At the PBEsol ΔSCF on HSE06 geometries level, a Si atom (bonded to 4 O at 1.61 to 1.64 Å; bonded to the added O; 2.6 Å into the amorphous SiO2 from the Si/SiO2 interface at the channel's upper face) at interstitial O (charge 0; 1.4 Å into the amorphous SiO2 from the Si/SiO2 interface at the channel's upper face) in a stack of HfO₂ on SiO₂/Si(001) (remark: atoms' shifts narrowly missed their lab check; one small model of the interface; atoms move off their sites; the frozen core made Si's shifts 12% too large in test molecules) shows a defect-induced shift in the Si 2p binding energy of the same atom of -0.06 eV, a Si 2p ΔBE, initial-state part (with defect minus without, same atom) of -0.16 eV and a core-hole screening contribution to the Si 2p shift with respect to the same atom in the absence of the defect of 0.10 eV.

According to PBEsol ΔSCF on HSE06 geometries, a Si atom (bonded to 1 H at 1.47 Å, 2 Si at 2.34 to 2.35 Å and 1 Ge at 2.38 Å; bonded to the added H; 4.6 Å into the Si0.75Ge0.25 from the Si0.75Ge0.25/SiO2 interface at the channel's upper face) at a Si vacancy with added 4 H (charge 0; 3.0 Å into the Si0.75Ge0.25 from the Si0.75Ge0.25/SiO2 interface at the channel's upper face) in a stack of HfO₂/SiO₂ on strained Si₀.₇₅Ge₀.₂₅(001) lattice-matched in plane to Si (remark: atoms' shifts narrowly missed their lab check; one small model of the interface; the alloy is an ordered stand-in; the frozen core made Si's shifts 12% too large in test molecules) has a Si 2p core-level shift relative to the mean binding energy inside defect-free Si₀.₇₅Ge₀.₂₅ of -0.04 eV, a silicon 2p chemical shift excluding final-state screening, referred to the average photoemission line inside the Si₀.₇₅Ge₀.₂₅ without the defect of -0.22 eV and a final-state contribution to the Si 2p binding-energy shift relative to the mean line inside defect-free Si₀.₇₅Ge₀.₂₅ of 0.18 eV.

According to PBEsol ΔSCF on HSE06 geometries, a Si atom (bonded to 4 C at 1.87 to 1.95 Å; 3.0 Å from the defect's centre; 3.8 Å into the 4H-SiC from the interface) at a Si vacancy (charge -1; spin moment 1 μB; 2.2 Å into the 4H-SiC from the interface) in a stack of SiO₂ film on (112̄0)-oriented 4H-SiC (remark: atoms' shifts narrowly missed their lab check; one small model of the interface; the mean of any spin-split line; includes a wider rearrangement of the stack; atoms move off their sites; the frozen core made Si's shifts 12% too large in test molecules) has a defect-induced shift in the Si 2p binding energy of the same atom of -0.28 eV.

At the r²SCAN ΔSCF level, F_C-V_Si in 4H-silicon carbide (4H polytype, charge -3, on the Si site with 4 C at 1.88 to 1.89 Å and the C site with 4 Si at 1.88 to 1.90 Å, atom: Si with 1 F at 1.62 Å and 3 C at 1.83 to 1.88 Å, 1.6 Å from the defect) (remark: such values missed their lab check; the frozen core may make Si's shifts 10 to 20% too large) shows a Si 2p binding energy shift with respect to the corresponding site in the pristine bulk of -0.22 eV, a Si 2p core-level shift with respect to the site-averaged pristine bulk value of -0.24 eV, an initial-state component of the silicon 2p XPS chemical shift, referenced to the same crystallographic site in the defect-free host of -0.39 eV and a ΔEB(Si 2p) due to final-state effects (vs. the same site in the pristine host) of 0.17 eV.

According to HSE06 ΔSCF, a Si atom (bonded to 1 H at 1.59 Å and 3 Si at 2.34 to 2.35 Å; bonded to the added H; 7.6 Å into the Si from the other interface) at interstitial H (charge +1; 9.0 Å into the Si from the interface) in a stack of Si(111) with an overlayer of SiO₂ (remark: atoms' shifts narrowly missed their lab check; one small model of the interface; the frozen core made Si's shifts 12% too large in test molecules) has a Si 2p core-level shift relative to the mean binding energy inside defect-free Si of 1.15 eV.

According to r²SCAN ΔSCF on HSE06 geometries, a Si atom (bonded to 3 O at 1.63 to 1.68 Å and 1 Si at 2.58 Å; 1.4 Å from the defect's centre; 2.0 Å into the amorphous SiO2 from the interface) at an O vacancy (charge 0; 3.1 Å into the amorphous SiO2 from the interface) in a stack of a-Hf₀.₅Zr₀.₅O₂ on a-SiO₂ (remark: atoms' shifts narrowly missed their lab check; one small model of the interface; the frozen core made Si's shifts 12% too large in test molecules) has a defect-induced shift in the Si 2p binding energy of the same atom of -0.78 eV.

At the r²SCAN ΔSCF on HSE06 geometries level, a Si atom (bonded to 4 N at 1.66 to 1.76 Å; 3.4 Å from the defect's centre; 3.3 Å into the amorphous Si3N4 from the interface at the N face (000-1) of GaN) at an N vacancy (charge -1; 4.0 Å into the amorphous Si3N4 from the interface at the N face (000-1) of GaN) in a stack of Si3N4 on the polar faces of GaN (remark: atoms' shifts narrowly missed their lab check; one small model of the interface; a bond of the stack has broken; the frozen core made Si's shifts 12% too large in test molecules) shows a defect-induced shift in the Si 2p binding energy of the same atom of -0.32 eV.

At the PBEsol ΔSCF on HSE06 geometries level, a Si atom (bonded to 1 H at 1.48 Å, 2 O at 1.62 to 1.63 Å and 1 Si at 2.38 Å; bonded to the added H; 0.2 Å into the amorphous SiO2 from the Si/SiO2 interface at the channel's upper face) at interstitial H (charge 0; spin moment 1 μB; 1.3 Å into the amorphous SiO2 from the Si/SiO2 interface at the channel's upper face) in a stack of ZrO₂ on SiO₂/Si(001) (remark: atoms' shifts narrowly missed their lab check; one small model of the interface; the mean of any spin-split line; the frozen core made Si's shifts 12% too large in test molecules) shows a defect-induced shift in the Si 2p binding energy of the same atom of 0.22 eV.

According to PBEsol ΔSCF on HSE06 geometries, a Si atom (bonded to 3 Si at 2.34 to 2.35 Å and 1 Ge at 2.38 Å; 4.6 Å from the defect's centre; 7.7 Å into the Si0.5Ge0.5 from the other interface) at interstitial H (charge -1; 7.9 Å into the Si0.5Ge0.5 from the interface) in a stack of Si₀.₅Ge₀.₅ grown pseudomorphically on Si(001) (remark: atoms' shifts narrowly missed their lab check; one small model of the interface; the frozen core made Si's shifts 12% too large in test molecules) has a Si 2p core-level shift relative to the mean binding energy inside defect-free Si₀.₅Ge₀.₅ of -0.24 eV, a silicon 2p chemical shift excluding final-state screening, referred to the average photoemission line inside the Si₀.₅Ge₀.₅ without the defect of -0.26 eV and a final-state contribution to the Si 2p binding-energy shift relative to the mean line inside defect-free Si₀.₅Ge₀.₅ of 0.02 eV.

According to r²SCAN ΔSCF on HSE06 geometries, a Si atom (bonded to 3 O at 1.62 to 1.64 Å and 1 Si at 2.42 Å; 1.4 Å from the defect's centre; 6.1 Å into the amorphous SiO2 from the interface) at an O vacancy (charge 0; 6.2 Å into the amorphous SiO2 from the interface) in a stack of amorphous SiO₂ with a monoclinic HfO₂(001) overlayer (remark: atoms' shifts narrowly missed their lab check; one small model of the interface; the frozen core made Si's shifts 12% too large in test molecules) has a defect-induced shift in the Si 2p binding energy of the same atom of -0.74 eV.

According to PBEsol ΔSCF on HSE06 geometries, a Si atom (bonded to 1 H at 1.48 Å, 1 N at 1.80 Å and 2 Si at 2.41 to 2.47 Å; bonded to the added H; 0.5 Å into the Si from the interface) at interstitial H (charge -1; 1.0 Å into the Si from the interface) in a stack of Si(001) with an overlayer of Si₃N₄ (remark: atoms' shifts narrowly missed their lab check; one small model of the interface; the frozen core made Si's shifts 12% too large in test molecules) has a defect-induced shift in the Si 2p binding energy of the same atom of -0.21 eV, a Si 2p ΔBE, initial-state part (with defect minus without, same atom) of -0.26 eV and a core-hole screening contribution to the Si 2p shift with respect to the same atom in the absence of the defect of 0.05 eV.